germanium monoselenide, freestanding sheet, ε_biax = +3% in plane by PET-OMat-S (machine-learned potential) (remark: doubtful: it relaxed to a cell whose proportions differ from the given one's by over 8%; without LO-TO splitting) → highest optical phonon frequency at Γ 237 1/cm